HSE run on Au1 Bi1 Zn1 in No. 63 finished: calculated electronic band gap Eg with SOC included = 0.00 eV
r²SCAN run on Sc6RhBi2 in P-62m finished: calculated electronic band gap Eg with SOC included = 0.00 eV